## Mg6As2BiSb [Fmm2]
SevenNet-0 (machine-learned potential) results
cell volume per atom: 27.2 Å^3/atom

## B2 RuAl [Pm-3m], Ge substituting for Al, 1 in 16
revTPSS results
DOS near EF (about ±0.4 eV): 0.695 states/eV per atom

## ZrTi2N3 [Immm], (010) surface, 6.5 Å film
GGA-PBEsol results
DOS near EF (about ±0.2 eV): 0.373 states/eV per atom

## ordered Zn0.5Cd0.5O, (110)-oriented film, roughly 9 Å in thickness, a {100} face of the cubic parent, outermost cadmium substituted with manganese
r2SCAN meta-GGA results
vacuum work function: 3.97 eV

## PtNiGe2 [P2_1/m], (010) face, thickness t = 5.4 Å
GGA-PBEsol results
vacuum work function: 4.74 eV

## Ga3Al4As7 [Cm], neutral Al_{Ga} (site 1 of 3), 42-atom supercell
HSE06@PBE results
computed largest spacing between adjacent energy levels near the Fermi level: 1.590 eV
computed gap between the highest occupied and lowest unoccupied levels: 1.590 eV

## RhO2 [P42/mnm], (110) surface, 9.5 Å film
GGA-PBEsol results
surface energy per unit area: 1.41 J m⁻²

## Sn2CGe [R3m], (11-20) surface, 3.9 Å film
DFT-LDA results
VBM depth below vacuum: 4.76 eV

## ordered GaAlSi0.25Ge0.75O5 [P1]
r2SCAN meta-GGA results
hole effective mass (harmonic mean over directions): 2.700 m_e
ΔE_mix vs. Pc GaAlGeO5 and Pc GaAlSiO5: 0.622 meV per atom

## ordered PbSe0.5S0.5 [P4/mmm]
MACE-MPA-0 (machine-learned potential) results
cell volume per atom: 28.8 Å^3/atom

## InGaNAs [P3m1], (11-20) face, thickness t = 5.6 Å
GGA-PBEsol results
VBM depth below vacuum: 5.14 eV

## Sc5InN6 [C2/m], (100) face, thickness t = 14.3 Å
GGA-PBEsol results
surface energy per unit area: 2.84 J m⁻²